{"formula": "Sn3Ge2S2Se8", "sg": "Cm", "xc": "rVV10", "formation energy per atom [eV/atom]": -0.23}
{"formula": "LaYTa2O8", "sg": "C2", "xc": "DFT (PBEsol)", "formation energy per atom [eV/atom]": -3.34}
{"formula": "HgAsP", "sg": "R3m", "xc": "DFT-LDA", "remark": "doubtful: it includes the strain energy of another functional's geometry", "formation energy per atom [eV/atom]": 0.12}
{"formula": "NiAg6Zn", "sg": "P4/mmm", "xc": "MACE-MPA-0 (machine-learned potential)", "formation energy per atom [eV/atom]": 0.08}
{"formula": "Pd3Te2Se2", "sg": "Cm", "xc": "DFT (PBEsol)", "formation energy per atom [eV/atom]": -0.34}
{"formula": "Ca2LaBiO6", "sg": "R-3", "xc": "r2SCAN+rVV10", "formation energy per atom [eV/atom]": -2.63}
{"formula": "YInSe3", "sg": "P3m1", "case": "ultrathin sheet, number of layers: 1", "xc": "r2SCAN+D3(BJ)", "formation energy per atom [eV/atom]": -1.35}
{"formula": "Pt2Ni5Ga2", "sg": "C2/m", "xc": "DFT (r2SCAN)", "formation energy per atom [eV/atom]": -0.26}
{"formula": "V4ZnAlC2", "sg": "P-6m2", "xc": "DFT (r2SCAN)", "formation energy per atom [eV/atom]": -0.53}
{"formula": "ZrNiSi", "sg": "I4/mmm", "xc": "PET-OMat-S (machine-learned potential)", "formation energy per atom [eV/atom]": -0.83}
{"formula": "La5YAg4", "sg": "P4/mmm", "xc": "PET-MAD-S 1.6 (machine-learned potential)", "formation energy per atom [eV/atom]": -0.20}
{"formula": "InGa3Se3S", "sg": "Pm", "case": "ultrathin sheet, number of layers: 1", "xc": "r2SCAN+D3(BJ)", "formation energy per atom [eV/atom]": -0.63}
{"formula": "InGa6P7", "sg": "R3", "xc": "DFT-LDA", "remark": "doubtful: it includes the strain energy of another functional's geometry", "formation energy per atom [eV/atom]": -0.36}
{"formula": "RbKBi2O4", "sg": "C2", "xc": "DFT (r2SCAN)", "formation energy per atom [eV/atom]": -1.47}
{"formula": "Ti4Ag3", "sg": "I4/mmm", "xc": "PET-OMat-S (machine-learned potential)", "formation energy per atom [eV/atom]": -0.07}
{"formula": "Lu4Sc2Zn5Si", "sg": "Cm", "xc": "MS-PBEl", "remark": "doubtful: it includes the strain energy of another functional's geometry", "formation energy per atom [eV/atom]": -0.40}
{"formula": "SrBi2HfS5O", "sg": "P1", "xc": "DFT (PBEsol)", "formation energy per atom [eV/atom]": -1.28}
{"formula": "Ti4CN3", "sg": "P2/c", "xc": "DFT (PBEsol)", "formation energy per atom [eV/atom]": -1.70}
{"formula": "RbCrCl3", "sg": "C2/c", "xc": "MACE-MPA-0 (machine-learned potential)", "remark": "not the ground state", "formation energy per atom [eV/atom]": -1.49}
{"formula": "LaNiZn", "sg": "P-62m", "xc": "PET-OMat-S (machine-learned potential)", "formation energy per atom [eV/atom]": -0.41}
{"formula": "PdGa4Al", "sg": "I4/mcm", "xc": "rSCAN", "remark": "doubtful: it includes the strain energy of another functional's geometry", "formation energy per atom [eV/atom]": -0.28}
{"formula": "Ti3Ni2AgAl15", "sg": "Cm", "xc": "rev-vdW-DF2", "remark": "doubtful: it includes the strain energy of another functional's geometry", "formation energy per atom [eV/atom]": -0.16}
{"formula": "BeZn3Te2S2", "sg": "Cmm2", "xc": "PET-MAD-S 1.6 (machine-learned potential)", "formation energy per atom [eV/atom]": -0.74}
{"formula": "HfZrTiPtS8", "sg": "P2/m", "xc": "r2SCAN+D3(BJ)", "formation energy per atom [eV/atom]": -1.40}